First-principles data

With PBEsol on HSE06 geometries, we obtain for the complex formed by W incorporated on the Hf sublattice and Y incorporated on the Hf sublattice (WHf–YHf) in monoclinic hafnium dioxide (P2₁/c, No. 14) (charge -1, spin 1, about C1 symmetry) a net spin on all the Hf atoms of 0.13 electrons, a net spin on all the O atoms of 0.51 electrons, a net spin on all the W atoms of 1.36 electrons and a net spin on all the Y atoms of 0.00 electrons.